- (101) CaPd4Sn2 surface (space group I4/mcm), 5.8 Å film: GGA-PBEsol surface energy per unit area 1.2 J/m^2
- (11-20) Li2BaSrBi2 surface (space group P-3m1), 4.9 Å film: r²SCAN surface energy per unit area 0.6 J/m^2